Computed values

SG4 predicts that tetragonal Pd<sub>3</sub>PtAu<sub>2</sub>Zn<sub>2</sub> (space group I4mm, #107) has a density of states within about 0.4 eV of the Fermi level of 0.338 states/eV per atom.
WC predicts that hexagonal MgAlB<sub>4</sub> (space group P6/mmm, #191) has a density of states within about 0.4 eV of the Fermi level of 0.120 states/eV per atom.